Within DFT (PBEsol), the (010) facet of magnesium silicon diphosphide (space group #33) (4.0 Å thick film) is found to have a mean nearest-neighbour distance of 2.232 angstrom, a separation of the film's two opposite outermost atomic planes of 2.995 angstrom and a min. internuclear distance of 2.123 angstrom. Within DFT (PBEsol), a (110) thin film of zinc(II) selenide (around 10 angstroms thick, outermost selenium swapped out for oxygen) is found to have a mean nearest-neighbour distance of 2.173 angstrom, a vertical height h between the lowest and highest atoms of 6.707 angstrom and a first-neighbor distance from a substitutional site to the film's host atoms of 1.930 angstrom. Within DFT (PBEsol), the (11-20) facet of sodium thiochromite (space group #164) (7.0 Å thick film) is found to have a mean nearest-neighbour distance of 2.404 angstrom, a separation of the film's two opposite outermost atomic planes of 5.385 angstrom and a min. internuclear distance of 2.249 angstrom. Within DFT (PBEsol), the (100) facet of niobium oxide phosphate (space group #129) (12.9 Å thick film) is found to have a mean nearest-neighbour distance of 1.606 angstrom, a separation of the film's two opposite outermost atomic planes of 12.47 angstrom and a min. internuclear distance of 1.464 angstrom. Within DFT (PBE), the (111) surface of L12 MnPt3 (space group Pm-3m) (4.5 Å film) is found to have a mean nearest-neighbour distance of 2.731 angstrom, a separation of the film's two opposite outermost atomic planes of 2.277 angstrom and a min. internuclear distance of 2.724 angstrom. The (010) facet of Pb3Se2Sn2Te3 (space group #44) (9.4 Å thick film) was studied in DFT (PBEsol), where its mean nearest-neighbour distance equals 2.990 angstrom, its separation of the film's two opposite outermost atomic planes equals 6.355 angstrom and its min. internuclear distance equals 2.857 angstrom. The (100) facet of GePdPtSi (space group #31) (5.3 Å thick film) was studied in DFT (PBEsol), where its mean nearest-neighbour distance equals 2.408 angstrom, its separation of the film's two opposite outermost atomic planes equals 3.550 angstrom and its min. internuclear distance equals 2.365 angstrom. The (10-10) facet of Mn2Sc Laves phase (4.2 Å thick film) was studied in DFT (PBEsol) (remark: doubtful), where its mean nearest-neighbour distance equals 2.318 angstrom, its separation of the film's two opposite outermost atomic planes equals 3.037 angstrom and its min. internuclear distance equals 2.021 angstrom.